| formula | system | theory | remark | (+2/+1) charge transition level above the VBM of amorphous HfO2 [eV] |
|---|---|---|---|---|
| near-interface oxygen vacancy in a-HfO2/a-SiO2 | d_int = 2.7 Å (in a-HfO2, from interface #1) | r2SCAN | one site in one model; includes a wider rearrangement of the stack; a lower structure may be missing; the same calculation in HSE06 missed its lab check | 3.29 |